Formula & Space group & System & Functional & Result \\
\hline
Ru7Co & Fm-3m & -0.8% isotropic strain within the (001) plane & HSE12 & electronic DOS in a window of about ±0.2 eV centered on the Fermi energy 0.710 states/eV per atom; ΔE vs. the undeformed cell 3.233 meV atom⁻¹; average in-plane normal stress (+ tensile, − compressive) -5.193 GPa \\
1T-TiS2 & P-3m1 & +4.5% shear strain between [1-100] and [11-20] & DFT-LDA & electronic DOS in a window of about ±0.2 eV centered on the Fermi energy 0.187 states/eV per atom; mean Fermi velocity ⟨vF⟩ 2.949 10⁵ m/s; ΔE vs. the undeformed cell 6.902 meV atom⁻¹; tangential stress 2.811 GPa \\